Calculations on a surface Al atom (bonded to 3 N and F; 1.8 Å below the adsorbate-free surface's top heavy atom) beside reacted SiH2Cl2 (split into ClH2Si (on Al and F) and Cl (on Al)) on AlN(0001), with three F for every four top Al atoms (coverage 1.00 per nm²) with r2SCAN ΔSCF on r2SCAN+rVV10 geometries (remark: its lab check passed, but had no case like this; the slab has an unscreened polarization field; other products may be lower) yield a screening component of the substrate-referenced aluminum 2p3/2 binding-energy shift of 0.26 eV.